## cubic Sn2Ir (space group Fm-3m, #225), at 4 GPa
SevenNet-l3i5 (machine-learned potential) results
lowest ω_opt(Γ) (< 0 if imaginary): 104.7 cm^-1

## InAl2BP4 (space group P3m1), -0.75% uniaxial strain along [0001]
GFN1-xTB (tight binding) results
lowest ω_opt(Γ) (< 0 if imaginary): 40.60 cm^-1

## hexagonal NbVC2 (space group P-6m2, #187), -2% biaxial strain in the (0001) plane
PET-OMat-S (machine-learned potential) results
lowest ω_opt(Γ) (< 0 if imaginary): 187.0 cm^-1

## Na2GeSnO4 (space group P-6m2)
MACE-MPA-0 (machine-learned potential) results
lowest ω_opt(Γ) (< 0 if imaginary): -30.35 cm^-1